transition-state theory on HSE06-D3(BJ)//r2SCAN+rVV10 predicts that the reaction SiMe2(C2H4CF3)(NMe2) → SiMe2(C2H4CF3)* + NMe2* (SiMe2(C2H4CF3)(NMe2) = (dimethylamino)dimethyl(3,3,3-trifluoropropyl)silane) on amorphous HfO2 surface with an OH density of 6.7 nm⁻² (1.19 nm² surface unit cell, gas-phase pressure of 10 Pa) (remark: r2SCAN+rVV10 missed its lab check on sticking probabilities; one patch of a glass that a learned potential made; other bonds change too; the product can fall back, so it assumes a further step that takes 1 s; the saddle covers only part of the step; with estimated vibrations) has a base-10 logarithm of the per-site net rate in s⁻¹ at 150 °C, assuming no competing reactions of -10.2, a base-10 logarithm of the per-site net rate in s⁻¹ at 250 °C, assuming no competing reactions of -11.4, a base-10 logarithm of the per-site net rate in s⁻¹ at 350 °C, assuming no competing reactions of -12.3 and a base-10 logarithm of the per-site net rate in s⁻¹ at 450 °C, assuming no competing reactions of -13.0.

r2SCAN+rVV10 predicts that the reaction F* + Hf(MeCp)2Me(OMe) → Me* + Hf(MeCp)2F(OMe) (Hf(MeCp)2Me(OMe) = methoxo(methyl)bis(methylcyclopentadienyl)hafnium) on amorphous SiO2 with 4.1 F per nm² (1.45 nm² cell) (remark: one patch of a glass that a learned potential made; the slab has a lower form) has a d(C–Si) of the new bond in the product of 1.83 Å.

r2SCAN+rVV10 gives the reaction Ru(acac)3 → Ru(acac)2* + acac* (Ru(acac)3 = tris(acetylacetonato)ruthenium) on bare (0001) face of ruthenium (1.57 nm² supercell) a lower bound on ν_imag of the transition state of 81 1/cm.

transition-state theory on rev-vdW-DF2//r2SCAN+rVV10 gives the reaction [C4H9S]* + HfCp(OMe)3 → OMe* + [C4H9S]Hf(C5H5)(OMe)2 (HfCp(OMe)3 = (cyclopentadienyl)trimethoxohafnium) at a full inhibitor layer of butanethiol (bound by BuSH → C4H9S* + ½ H2; 6.1 per nm²), less one molecule per cell, on bare (111) face of copper (1.48 nm² surface unit cell, gas-phase pressure of 10 Pa) (remark: not checked against measurements; from a constrained structure, not a true saddle; with estimated vibrations) an Arrhenius parameter E_a for the rate constant from the adsorbed state at 250 °C of 3.46 eV, a log10 of the rate constant from the adsorbed state in s⁻¹ at 250 °C of -22.8 and a log10 of the reaction probability at 250 °C of -35.8.

transition-state theory on optB88-vdW//r2SCAN+rVV10 predicts that the reaction [C4H9S]* + Hf(NEtMe)4 → NEtMe* + [C4H9S]Hf(NEtMe)3 (Hf(NEtMe)4 = tetrakis(ethylmethylamido)hafnium) at a full inhibitor layer of butanethiol (bound by BuSH → C4H9S* + ½ H2; 6.1 per nm²), less one molecule per cell, on bare (110) face of tungsten (1.48 nm² surface unit cell, gas-phase pressure of 10 Pa) (remark: not checked against measurements; from a constrained structure, not a true saddle; the reference layer relaxed to a lower form; with estimated vibrations) has a log10 of the rate constant from the adsorbed state in s⁻¹ at 250 °C of -66.9.

transition-state theory on r2SCAN+rVV10 predicts that MoCl5 adsorbed on a full inhibitor layer of 2,2,6,6-tetramethyl-3,5-heptanedione (enol) (bound by Hthd → C11H19O2* + ½ H2; 1.7 per nm²), less one molecule per cell, on bare (100) face of TiN (1.78 nm² supercell) (remark: not checked against measurements; its electronic state is in doubt; with estimated vibrations) has an activation energy for molecular desorption from the Arrhenius equation at 400 °C of 6.62 eV, a log10(A_des / s⁻¹) for molecular desorption at 400 °C of 19.3, a log10 of the rate coefficient for molecular desorption in s⁻¹ at 250 °C of -44.5, a log10 of the rate coefficient for molecular desorption in s⁻¹ at 400 °C of -30.3 and a log10 of the rate coefficient for molecular desorption in s⁻¹ at 550 °C of -21.3.